{"formula": "As-doped wurtzite GaN (2.08% anion substitution)", "case": "Ga48N47As periodic cell, no epitaxial constraint, relaxed lattice", "xc": "DFT (r2SCAN)", "remark": "the same calculation in r2SCAN+rVV10 missed its lab check", "high-frequency dielectric constant perpendicular to the c axis": 5.53, "high-frequency relative permittivity ε∞ along c": 5.71}
{"formula": "wurtzite AlN with Ca on 16.7% of the cation sites and Hf on 16.7% of the cation sites", "case": "(0001) film at 0% biaxial strain, one quasi-random Al32Ca8Hf8N48 cell", "xc": "DFT (LDA)", "remark": "the same calculation in r2SCAN+rVV10 missed its lab check", "high-frequency dielectric constant perpendicular to the c axis": 5.37, "high-frequency relative permittivity ε∞ along c": 5.58}
{"formula": "wurtzite-structure AlN with 8.33% of its cation sites occupied by Y", "case": "(0001) thin film under +1% biaxial strain, one quasirandom Al44Y4N48 supercell", "xc": "DFT (LDA)", "remark": "the same calculation in r2SCAN+rVV10 missed its lab check", "high-frequency dielectric constant perpendicular to the c axis": 4.78, "high-frequency relative permittivity ε∞ along c": 4.96}
{"formula": "wz-AlN with Ge and compensating vacancies on 18.8% and 6.25% of the cation lattice sites, respectively", "case": "zero pressure, one Al36Ge9N48 SQS", "xc": "DFT (LDA)", "remark": "the same calculation in r2SCAN+rVV10 missed its lab check", "high-frequency dielectric constant perpendicular to the c axis": 4.69, "high-frequency relative permittivity ε∞ along c": 4.87}
{"formula": "wurtzite-structure GaN containing 8.33 at.% magnesium and 8.33 at.% hafnium relative to total cations", "case": "zero pressure, one Ga40Mg4Hf4N48 SQS", "xc": "DFT (r2SCAN)", "remark": "the same calculation in r2SCAN+rVV10 missed its lab check", "high-frequency dielectric constant perpendicular to the c axis": 5.49, "high-frequency relative permittivity ε∞ along c": 5.68}
{"formula": "wurtzite GaN with Y on 8.33% of the cation sites", "case": "stress-free, one quasi-random Ga44Y4N48 cell", "xc": "r2SCAN+rVV10", "remark": "this method missed its lab check", "high-frequency dielectric constant perpendicular to the c axis": 5.59, "high-frequency relative permittivity ε∞ along c": 5.73}
{"formula": "wurtzite-structure GaN with 33.3% of its cation sites occupied by La", "case": "(0001) thin film under -1% biaxial strain, one quasirandom Ga32La16N48 supercell", "xc": "r2SCAN+rVV10", "remark": "this method missed its lab check", "high-frequency dielectric constant perpendicular to the c axis": 6.87, "high-frequency relative permittivity ε∞ along c": 6.92}
{"formula": "wurtzite GaN with Li on 8.33% of the cation sites and Si on 16.7% of the cation sites", "case": "stress-free, one quasi-random Ga36Si8Li4N48 cell", "xc": "DFT (LDA)", "remark": "the same calculation in r2SCAN+rVV10 missed its lab check", "high-frequency dielectric constant perpendicular to the c axis": 5.40, "high-frequency relative permittivity ε∞ along c": 5.56}
{"formula": "wurtzite Al0.75Sc0.25N with Zn on 6.25% of the cation sites and compensating vacancies on 2.08% of the N sites", "case": "zero pressure, one Al33Sc12Zn3N47 SQS", "xc": "DFT (r2SCAN)", "remark": "the same calculation in r2SCAN+rVV10 missed its lab check", "high-frequency dielectric constant perpendicular to the c axis": 4.89, "high-frequency relative permittivity ε∞ along c": 5.13}
{"formula": "wurtzite-structure GaN containing 8.33 at.% zinc and 8.33 at.% silicon relative to total cations", "case": "(0001) thin film under -2% biaxial strain, one quasirandom Ga40Zn4Si4N48 supercell", "xc": "DFT (LDA)", "remark": "the same calculation in r2SCAN+rVV10 missed its lab check", "high-frequency dielectric constant perpendicular to the c axis": 5.50, "high-frequency relative permittivity ε∞ along c": 5.88}
{"formula": "wurtzite-structure GaN with 4.17% of its cation sites occupied by Y", "case": "zero pressure, one Ga46Y2N48 SQS", "xc": "DFT (r2SCAN)", "remark": "the same calculation in r2SCAN+rVV10 missed its lab check", "high-frequency dielectric constant perpendicular to the c axis": 5.48, "high-frequency relative permittivity ε∞ along c": 5.63}
{"formula": "wurtzite GaN with Gd on 4.17% of the cation sites", "case": "stress-free, one quasi-random Ga46Gd2N48 cell", "xc": "DFT (LDA)", "remark": "the same calculation in r2SCAN+rVV10 missed its lab check", "high-frequency dielectric constant perpendicular to the c axis": 5.82, "high-frequency relative permittivity ε∞ along c": 5.97}